DFT results

We ran HSE06 on r²SCAN geometries on an H atom (of a hydroxyl; nearest O at 0.997 and 1.67 Å; its O has Ga at 1.90 Å (which has 4 O), Ga at 1.93 Å (5 O)) at an O vacancy holding two H (charge +2; as one H on metal and a hydroxyl; the missing O was bonded to 1 In and 3 Ga; nearest metals Ga at 1.9 Å, Ga at 2.2 Å, Ga at 2.3 Å, In at 2.5 Å and Ga at 3.6 Å) in amorphous InGaO_x (In/Ga = 1/5) (remark: such values missed their lab check, which had only other elements; a learned potential made the glass) and found that its C_Q (e²qQ/h) of ²H is 0.199 MHz and its ηQ is 0.10.